Simulation summary

Compound	Space group	Case	Functional	Remark	Result
AgCu₃O₂	-	film with its surfaces parallel to the (0001) planes, thickness: approx. 12 Å, indexing: ordered cell, substitution: S for outermost O	GGA-PBE	-	mean distance to the nearest neighbour 1.961 Å; height between the outermost atoms 12.25 Å; distance from a replaced site to the nearest atom of the rest of the film 2.136 Å
W3ReS8	Pmm2	-	PBE+D3(BJ)	-	lattice constant a 3.144 Å; lattice constant b 12.11 Å; lattice constant c 5.458 Å
Ge2SiC	P3m1	(11-20) surface, 5.3 Å film	r²SCAN+rVV10	doubtful: it includes the strain energy of another functional's geometry	surface energy 1.16 J/m²
1T-HfSe₂	#164	neutral hydrogen at an interstitial site (Hᵢ), (0001) biaxial strain ε = +0.8%, 27-atom cell, Hf-rich limit	vdW-DF	doubtful: it includes the strain energy of another functional's geometry	formation energy 1.35 eV